Computed values

| formula | symmetry | method | remark | ΔE_mix vs. Pmm2 In3GaAs2Sb2 and Pmm2 Al3GaAs2Sb2 [meV per atom] |
|---|---|---|---|---|
| AlIn2GaAs2Sb2 | Pmm2 | r²SCAN | doubtful: it includes the strain energy of another functional's geometry | 6.426 |
| Al2InGaAs2Sb2 | Pmm2 | PBE+D3(BJ) | doubtful: it includes the strain energy of another functional's geometry | 5.009 |